First-principles data

a shorted capacitor of polar (Pca21) Hf0.5Zr0.5O2 (001) between Mo(110) electrodes (8 cation planes thick, ordered alloy, bcc Mo strained to fit the film, abrupt single-domain model, polarization counted from cubic fluorite, with 1/6 O removed for each outermost cation at its top interface, polarized toward the top interface, at the interface that the polarization points away from) was studied in r²SCAN+rVV10 (remark: not checked against measurements), where its vertical distance between the outermost film cations and the electrode's surface plane equals 2.79 angstrom, its buckling of the interfacial electrode plane equals 0.27 angstrom, its Bader charge summed over the near half of the electrode, per interface area equals 3.06 e/nm², its Bader atomic charge averaged over the film's outermost O atoms equals -1.24 e and its height of the film's outermost O atom relative to its last cation plane equals 1.48 angstrom.
Within r²SCAN+rVV10, a polar Pca2_1 Hf₀.₅Zr₀.₅O₂(111) slab between the (0001) faces of two ruthenium electrodes shorted together (6 cation planes thick, ordered alloy, hcp Ru strained to fit the film, abrupt single-domain model, polarization counted from cubic fluorite, with Ta in place of all the outermost cations and 1/2 O added for each outermost cation at its top interface, polarized toward the top interface, at the interface that the polarization points away from) (remark: not checked against measurements; the film became distorted at an interface) is found to have a vertical distance between the outermost film cations and the electrode's surface plane of 2.87 angstrom, a buckling of the interfacial electrode plane of 0.14 angstrom, a Bader charge summed over the near half of the electrode, per interface area of 1.12 e/nm², a Bader atomic charge averaged over the film's outermost O atoms of -1.25 e and a height of the film's outermost O atom relative to its last cation plane of 0.95 angstrom.